DFT results

rhombohedral Cu$_{2}$Mn$_{3}$NiO$_{8}$ (R$\bar{3}$m) by r²SCAN -> E$_{form}$ -1.61 eV atom⁻¹